We ran DFT-r2SCAN on interstitial F in amorphous Ga-Zn oxide (Ga:Zn = 1:2) (charge -1, as a fluoride ion, with F bonded to Ga at 2.01 Å, Ga at 2.11 Å, Zn at 2.28 Å) (remark: a learned potential made the glass) and found that its highest harmonic wavenumber of the defect's atoms, with the host held is 375 cm-1 and its Bader charge of that F is -0.82 e.
We ran rev-vdW-DF2//r²SCAN+rVV10 on the ligand transfer F* + Si(CH3)3(NMe2) → NMe2* + SiF(CH3)3, which hands NMe2 to a top Zr atom (originally bonded to 6 F) on β-ZrF4 (100) surface (lateral cell area of 1.54 nm²) (remark: not checked against measurements) and found that its adsorption energy before reaction (negative if bound) is -1.38 eV, its reaction energy (from the separated reactants to the separated products) is -0.27 eV, its reaction energy (from the separated reactants to the adsorbed products, before desorption) is -0.86 eV and its desorption energy of the gaseous product is 0.59 eV.